{"compound": "In2Cu2AgNi", "space_group": "P-6m2, #187", "system": "at p = 1.5 GPa", "method": "DFT (PBEsol)", "density of states within about 0.2 eV of the Fermi energy [states/eV per atom]": 0.325}
{"compound": "SnHfLaNaO6", "space_group": "F-43m, #216", "method": "r2SCAN meta-GGA", "formation energy [eV atom⁻¹]": -2.92}
{"compound": "Cd2PI", "space_group": "R3m, #160", "method": "mBJ", "calculated E_g (direct) [eV]": 0.936}
{"compound": "Ru2CaGe2", "space_group": "I4/mmm, #139", "method": "DFT-LDA", "calculated bandgap [eV]": 0.00}
{"compound": "rock-salt AlN", "method": "PET-OMat-S (machine-learned potential)", "Hill shear modulus [GPa]": 187.5, "isotropic Young's modulus in the Voigt–Reuss–Hill (VRH) scheme [GPa]": 441.3, "E − E_WZ [meV per atom]": 178.2, "Poisson's ratio ν_H in the Hill approximation": 0.177, "longitudinal wave velocity of the polycrystalline aggregate [km s⁻¹]": 10.87, "transverse sound velocity v_t of the polycrystalline aggregate [km s⁻¹]": 6.811, "observed": "AlN (P63mc): shear modulus 126 GPa (ceramic, hot-pressed), Poisson's ratio 0.25 (ceramic, 298 K), longitudinal speed of sound 10.72 km/s (ceramic, hot pressed, 1% porosity); AlN (hexagonal, P63mc): Young's modulus 330 GPa; AlN (wurtzite, P63mc): transverse speed of sound 6333 m/s, or 6.333 km/s"}
{"compound": "K2NiF4-type Ca2SiO4", "space_group": "I4/mmm, #139", "method": "HSE06@PBE", "calculated E_g (direct) [eV]": 7.122}
{"compound": "ordered ZnS0.8Se0.2", "space_group": "I-4m2, #119", "system": "-1.2% (001) biaxial strain", "method": "DFT (PBEsol)", "direction-averaged hole mass m_h (harmonic mean) [m0]": 0.346, "energy difference ΔE with respect to the unstrained lattice [meV per atom]": 1.831, "⟨σ_∥⟩ (tension positive) [GPa]": -1.126}
{"compound": "ordered CdS0.5Se0.5", "space_group": "P4/mmm, #123", "method": "revPBE", "remark": "doubtful", "density of states within about 0.2 eV of the Fermi energy [states/eV per atom]": 0.070}
{"compound": "La2CoCuSb4", "space_group": "P-4m2", "method": "PET-OMat-S (machine-learned potential)", "lowest optical-branch frequency at the BZ center (negative for an imaginary mode) [cm-1]": 33.16}
{"compound": "SnMgO2", "space_group": "P4mm, #99", "system": "at p = 2 GPa", "method": "HSE06@PBE", "calculated E_g (direct) [eV]": 2.817}
{"compound": "SnZnPt6", "space_group": "P4/mmm, #123", "method": "DFT (PBEsol)", "density of states within about 0.2 eV of the Fermi energy [states/eV per atom]": 0.736}
{"compound": "InAg", "space_group": "Pm, #6", "method": "r2SCAN meta-GGA", "average volume per atom [A^3/atom]": 21.0}
{"compound": "CdMgSSe", "space_group": "Pmm2, #25", "system": "-2% (001) biaxial strain", "method": "PET-OMAD-S (machine-learned potential)", "average volume per atom [A^3/atom]": 25.0}
{"compound": "ordered Sn0.125Si0.375Ge0.5", "space_group": "Pmm2, #25", "system": "biaxially strained by +2% in the (001) plane, cell otherwise fixed", "method": "DFT (PBE)", "remark": "without LO-TO splitting", "ω_max(Γ) [cm-1]": 372}
{"compound": "NiAg2Al5", "space_group": "Pmm2", "method": "DFT (PBEsol)", "maximum first-shell Ag–neighbour separation r_max [Å]": 2.988}
{"compound": "ordered In0.5Al0.5N", "space_group": "Pna21, #33", "method": "r2SCAN+rVV10", "remark": "doubtful: it includes the strain energy of another functional's geometry", "energy per atom referenced to the Pmc21 structure [meV per atom]": -26.54}